According to r2SCAN, Th3Ga2 intermetallic [#127] has a main component V_zz of the EFG tensor at Ga of -2.23 ×10²¹ V/m², a Ga-site field-gradient asymmetry parameter of 0.63, a magnitude of C_Q(Ga) of 9.21 MHz and a highest nuclear quadrupole resonance frequency of gallium of 4.90 MHz.

According to r2SCAN, Ni4Au2Sn7 [C2/m] has a main component V_zz of the EFG tensor at Au of -22.0 ×10²¹ V/m², an Au-site field-gradient asymmetry parameter of 0.92, a magnitude of C_Q(Au) of 291 MHz and a highest nuclear quadrupole resonance frequency of gold of 164 MHz.

At the r2SCAN+U+rVV10 level, HgMn5Cl12 (mercury manganese chloride) [#12] shows a main component V_zz of the EFG tensor at Hg of 4.43 ×10²¹ V/m², a Hg-site field-gradient asymmetry parameter of 0.01, a magnitude of C_Q(Hg) of 41.4 MHz and a highest nuclear quadrupole resonance frequency of mercury of 20.7 MHz.

At the r2SCAN level, Hf3PtAu2Zn3 intermetallic [#189] shows a main component V_zz of the EFG tensor at Au of 25.1 ×10²¹ V/m², an Au-site field-gradient asymmetry parameter of 0.00, a magnitude of C_Q(Au) of 332 MHz and a highest nuclear quadrupole resonance frequency of gold of 166 MHz.

According to r2SCAN, Mg2Pt2In intermetallic [#15] has a main component V_zz of the EFG tensor at Pt of -29.1 ×10²¹ V/m² and a Pt-site field-gradient asymmetry parameter of 0.52.

At the r2SCAN level, Pt2FeGa [P4/mmm] shows a main component V_zz of the EFG tensor at Pt of -17.1 ×10²¹ V/m² and a Pt-site field-gradient asymmetry parameter of 0.99.

At the r2SCAN level, AuHfN (gold hafnium nitride) [#139] shows a main component V_zz of the EFG tensor at Au of 37.6 ×10²¹ V/m², an Au-site field-gradient asymmetry parameter of 0.21, a magnitude of C_Q(Au) of 497 MHz, a highest nuclear quadrupole resonance frequency of gold of 250 MHz and a main component V_zz of the EFG tensor at Hf of 23.0 ×10²¹ V/m².

At the r2SCAN+rVV10 level, Sr2AuBi2 [C2/m] shows a main component V_zz of the EFG tensor at Au of 25.2 ×10²¹ V/m², an Au-site field-gradient asymmetry parameter of 0.28, a magnitude of C_Q(Au) of 333 MHz and a highest nuclear quadrupole resonance frequency of gold of 169 MHz.